Computed values

When Ba2CuAgF12 in No. 12 is calculated with DFT-PBEsol, the formation energy is -2.12 eV per atom.
When YScCu2 in No. 123 is calculated with PET-OMat-S (machine-learned potential), the formation energy is -0.26 eV per atom.
We ran DFT-r2SCAN on Sc4Si3GeO14 in No. 1 and found that its formation energy is -3.30 eV per atom.
We ran DFT-PBEsol on Al5Ga3N4P4 in No. 1 (remark: doubtful: it relaxed to a cell whose proportions differ from the given one's by over 8%) and found that its formation energy is -0.61 eV per atom.